Computed values

r²SCAN + T-matrix and Boltzmann transport gives Zn on the C site in 4H-SiC [P63mc] (4H, hexagonal C site, charge state -1, 1 unpaired electron, defect concentration 1×10²⁰ cm⁻³, free-carrier scattering neglected) (remark: this method missed its lab check on dopants that give free carriers; the defect's scattering is probably a little low; leaves out scattering by the defect's spin or reorientation; rough, as its electronic state depends on the k-points) an average phonon-defect scattering rate at 2 THz of 3.6 ns⁻¹, an average phonon-defect scattering rate at 3 THz of 43 ns⁻¹, an average phonon-defect scattering rate at 4 THz of 480 ns⁻¹, an average phonon-defect scattering rate at 6 THz of 220 ns⁻¹, an average phonon-defect scattering rate at 8 THz of 200 ns⁻¹ and an average phonon-defect scattering rate at 12 THz of 150 ns⁻¹.
PBEsol (partly with r²SCAN force constants) + T-matrix and Boltzmann transport gives La on the Ga site in zinc-blende GaAs (neutral, La relaxed off-center, defect concentration 1 × 10²⁰ cm⁻³) (remark: the same calculation in r2SCAN missed its lab check; from a small supercell, whose images affect the defect strongly) an average phonon-defect scattering rate at 0.5 THz of 0.20 ns⁻¹, an average phonon-defect scattering rate at 1 THz of 6.5 ns⁻¹, an average phonon-defect scattering rate at 1.5 THz of 140 ns⁻¹, an average phonon-defect scattering rate at 2 THz of 88 ns⁻¹, an average phonon-defect scattering rate at 3 THz of 72 ns⁻¹ and an average phonon-defect scattering rate at 4 THz of 81 ns⁻¹.